Computed values

α-cristobalite SiO2(101) slab bearing 4.9 NH2 per square nanometer of surface, band of the N-H stretch of weakly hydrogen-bonded NH2 bonded to Hf and Si (one mode per cell) at the reacting site after the step N-H* + HfCl4 → N-HfCl3* + HCl, 1.6 nm² per periodic cell / PBEsol (remark: such values missed their lab check in r2SCAN+rVV10; one of several forms of this termination; the product may have lower forms) / ω_harm 3263 1/cm
surface-fluorinated monoclinic HfO2(001) bearing 7.6 bridging fluorine atoms per square nanometer, Si atom (bonded to 4 F, and to O of the surface) of intact adsorbed SiF4, coverage = 0.95/nm2 / r2SCAN on r2SCAN+rVV10 geometries (remark: one of several forms of this termination; the surface is metastable, as it has a lower form; at best metastable, as a reacted form is lower) / net Bader charge of the silicon atom in the ground state 3.27 e / Q_Bader of Si (final state, incl. core-hole charge) 3.54 e / adsorbate Bader electron gain in the core-hole state (overstates charge transfer) 0.29